Computed values

An O atom (bonded to 1 In, 1 Ga and 2 Zn at 1.91 to 2.24 Å) in a-In–Ga–Zn–O with cation ratio In:Ga:Zn = 1:3:6 (pristine structure from quench run 5) was studied in HSE06 on r2SCAN geometries (remark: such values missed their lab check; a learned potential made the glass), where its oxygen-17 quadrupolar coupling C_Q equals -4.19 MHz.
V_Ga near the SiO$_2$/GaN interface on the polar faces of GaN (3.9 Å into the GaN from interface 2, the N face, (000-1), of GaN against SiO2, at a site bonded to 4 N, Fermi level at the VBM of GaN, against α-Ga) was studied in HSE (remark: one site in one model; the defect moves or rebonds away from this site; a hybrid's energy for a metal is a doubtful reference; not checked against measurements), where its E^f (q = +1) equals 6.94 eV.
atomic N adsorbed on AlN(10-10), with one OH on each top Al and one H on each top N (coverage 1.08 per nm²) was studied in r2SCAN+rVV10 (remark: the surface is metastable, as it has a lower form; a bond of the surface opens), where its length of the shortest adsorbate-to-surface N-Al bond equals 1.92 Å and its minimum N_ads–N_surf bond length equals 1.39 Å.
Within ωB97M-V/SMD//B3LYP-D4, the third transition state in the aqueous cleavage of the Si-C bond of SiF3-CH2Cl (a cluster model of a low-k film, as made or after a plasma) by F⁻ (3 further explicit waters, etchant at 1 mol/L, associative path; at this point: Si-C breaks and H transfer) is found to have a Wiberg bond index (WBI) for the Si-C bond to the departing group of 0.26, a charge of the central Si in Knizia's intrinsic atomic orbital scheme of 2.00 e and an IAO atomic charge on the departing C atom of -0.70 e.
Within rev-vdW-DF2, atomic S on the Al-terminated Al3Ta(110) surface (1.4 S atoms/nm², most stable site) is found to have a Δz of S from the topmost clean-surface atoms (positive outward) of 1.31 Å, a minimum S–Al interatomic distance of 2.25 Å and a S Bader charge of -1.41 e.
Within HISS, P on O's site in β-Ga2O3 (C2/m) (on the O site with 4 Ga neighbours at a mean 2.01 Å, net spin 0 μB at charge +5 and 1 μB at charge +4) (remark: it has rearranged away from the named sites; the same atoms are lower as another defect; one charge is never the lowest (negative U); an unsure charge correction; the host also self-traps holes; such barriers missed their lab check, and real ones can be far lower) is found to have a classical thermal barrier for hole capture from the 1D configuration-coordinate model, starting charge state +4 of 0.24 eV.
a near-interface Si dangling bond backed by three O, SiO$_2$ on Si$_{0.5}$Ge$_{0.5}$(001) strained to Si (3.6 Å into the amorphous SiO2 from interface 2, total charge 0, reaction: Si-H + HCl → Si-Cl + H2) was studied in r²SCAN (remark: one path at one site in one model; the products have a lower arrangement; only H's modes are counted; not checked against measurements), where its ZPE correction to E$_a$,fwd with ordinary hydrogen (protium) equals -0.077 eV, its ΔZPE of the forward barrier for D equals -0.054 eV, its ΔZPE‡_rev (H) equals -0.015 eV, its ΔZPE‡_rev (D) equals -0.010 eV, its ΔZPE of reaction for H equals -0.062 eV and its ZPE(final state) − ZPE(initial state), D isotope equals -0.044 eV.
amorphous Si$_4$O$_5$N$_2$ with one added Ir atom (averaged over the lowest-energy site in each cell) was studied in PBEsol on r2SCAN geometries (remark: not checked against measurements; a learned potential made the glass), where its ε(0/1-) − E$_v$ equals 2.24 eV.
As on N's site next to F on N's site in wurtzite GaN (P63mc) (charge +1, spin 1/2, about C1 symmetry, nucleus: Ga with 4 N at 1.93 to 1.95 Å, 5.1 Å from the atom with the most spin) was studied in HSE (remark: this charge is never the stable one; the isotropic part lacks core polarization), where its principal value of A(⁶⁹Ga) closest to zero equals 42.0 MHz, its ⁶⁹Ga principal hyperfine coupling constant (second largest in magnitude) equals 42.5 MHz and its ⁶⁹Ga principal hyperfine coupling constant (largest in magnitude) equals 51.6 MHz.
interstitial O in amorphous In-Ga oxide (In:Ga = 3:1) (mean over sites) was studied in HSE06 (relaxed in HSE06) + transition-state theory with r2SCAN prefactors (remark: a learned potential made the glass; not checked against measurements; it may sooner change its charge at some sites; a lower hop is often missed; leaves out hops that are too fast for the theory, which lowers the mean), where its log10 of the lowest-barrier hop rate per second, charge -2, spare oxide ion moving on, at 100 °C equals 1.1, its log10 of the lowest-barrier hop rate per second, charge -2, spare oxide ion moving on, at 250 °C equals 4.6 and its log10 of the lowest-barrier hop rate per second, charge -2, spare oxide ion moving on, at 400 °C equals 6.5.
Within LC-ωPBE-D3(BJ)/SMD//B3LYP-D4, the scission by aqueous OH⁻ of the Zr–N bond in a ZrF$_3$-NH$_2$ cluster modeling the oxidized surface of zirconium nitride (3 more waters included explicitly, 1 mol dm⁻³ etchant, proceeds by hydrolysis) (remark: this method missed its lab check; the metal has fewer neighbors than in many solids, so may react far more easily than its film; the metal may hold too few waters; ωB97M-V's barriers on metals are below measured ones) is found to have a free energy of activation ΔG$_{act}$ (25 °C, max. rise from reactants or any prior minimum) of 50.4 kJ/mol and a log10 of the pseudo-first-order Eyring rate constant per bond in s⁻¹ at 25 °C and 1 mol/L etchant of 4.0.
the homogeneous gas-phase protolytic reaction between NbCl$_2$F$_3$ and HCl producing NbCl$_3$F$_2$ and HF was studied in ωB97M-V//ωB97X-D3(BJ) (remark: this method missed its lab check on activation energies; the saddle lies below the separated products), where its activation enthalpy ΔH‡ at 298 K for the singlet pathway from isolated reactants equals 25.6 kJ/mol.